Calculated properties

According to r2SCAN+rVV10//rev-vdW-DF2, Ru(CO)4(g) → Ru(s) + 4 CO(g) (remark: this method missed its lab check, putting depositions too far uphill) has an electronic reaction energy of 2.05 eV, a reaction free energy with each gas at 1 bar (200 °C) of -0.07 eV, a reaction free energy with each gas at 1 bar (300 °C) of -0.47 eV and a reaction free energy with each gas at 1 bar (400 °C) of -0.86 eV.
According to r2SCAN+rVV10//rev-vdW-DF2, Mo(CH2CHCHCH2)3(g) + 6 N2H4(g) → Mo(s) + 12 HCN(g) + 15 H2(g) (remark: this method missed its lab check, putting depositions too far uphill) has an electronic reaction energy of 15.26 eV, a reaction free energy with each gas at 1 bar (200 °C) of -2.17 eV, a reaction free energy with each gas at 1 bar (300 °C) of -4.98 eV and a reaction free energy with each gas at 1 bar (400 °C) of -7.82 eV.
At the r2SCAN+rVV10//rev-vdW-DF2 level, the reaction Rh(acac)(CO)2(g) + 3 N2H4(g) → Rh(s) + 4 CO(g) + 7/2 H2(g) + 3 N2(g) + 3 CH4(g) (acac: acetylacetonate) (remark: this method missed its lab check, putting depositions too far uphill) shows an electronic reaction energy of 1.12 eV, a reaction free energy with each gas at 1 bar (200 °C) of -6.49 eV, a reaction free energy with each gas at 1 bar (300 °C) of -7.78 eV and a reaction free energy with each gas at 1 bar (400 °C) of -9.08 eV.